| Compound | Functional | Remark | Result |
|---|---|---|---|
| Cl–H bond scission in HCl* to give Cl* and H* on CsCl-structured RuSi(110) with mixed Ru/Si termination | harmonic transition-state theory on rev-vdW-DF2 | this method missed its lab check on barriers | log₁₀ of the forward rate constant k<sub>f</sub> (s⁻¹) at 200 °C 12.4; log₁₀ of the forward rate constant k<sub>f</sub> (s⁻¹) at 300 °C 12.4; log₁₀ of the forward rate constant k<sub>f</sub> (s⁻¹) at 400 °C 12.3; log10(k<sub>rev</sub>/s⁻¹) at 300 °C, per site at unit coverages 6.3; log10 of the probability of reaction per surface impingement from the gas at 300 °C -0.2 |
| Mo(CH<sub>2</sub>CHCHCH<sub>2</sub>)(ads) → Mo(ads) + CH<sub>2</sub>CHCHCH<sub>2</sub>(ads) on Mo(110) | harmonic transition-state theory on RPBE//rev-vdW-DF2 | - | log₁₀ of the forward rate constant k<sub>f</sub> (s⁻¹) at 200 °C 7.0; log₁₀ of the forward rate constant k<sub>f</sub> (s⁻¹) at 300 °C 8.2; log₁₀ of the forward rate constant k<sub>f</sub> (s⁻¹) at 400 °C 9.0; log10(k<sub>rev</sub>/s⁻¹) at 300 °C, per site at unit coverages 7.7 |